First-principles data

We ran r²SCAN on anosovite-type tantalum(V) nitride and found that its calculated lowest direct bandgap is 1.838 eV.
We ran MACE-MPA-0 (machine-learned potential) on SrAg2Au [R3m] and found that its lowest zone-center optical phonon frequency (negative if imaginary) is 44.29 1/cm.
We ran GGA-PBEsol on RbInF₂Cl₂ [P4/mmm, no. 123] and found that its harmonic average of the effective mass of holes over crystal directions is 0.815 m_0, its Hill shear modulus is 18.49 GPa, its VRH Young's modulus is 48.25 GPa, its c11 is 111.1 GPa and its c12 is 10.37 GPa.
When LiCdP [P6₃mc, no. 186] is calculated with PET-OMAD-S (machine-learned potential), the lowest zone-center optical phonon frequency (negative if imaginary) is 64.01 1/cm.
When MnAlTe [F4̄3m, no. 216] (lattice fixed to that of MnRhTe) is calculated with TM, the magnetic moment per atom is 1.0 μB/atom.
When PbWF₆ [P312, no. 149] is calculated with LDA (remark: doubtful: it relaxed to a cell whose proportions differ from the given one's by over 8%), the formation energy per atom is -2.4 eV atom⁻¹.
We ran PBEsol+U on CsLiMnTe₂ [I4̄m2, no. 119] ((001) plane strained biaxially by -0.8%) (remark: not the ground state) and found that its magnetic moment per atom is 1.0 μB/atom.
We ran MS-B86bl on In₃Al₃P₅Sb [P3m1, no. 156] and found that its V/N is 25 A^3/atom.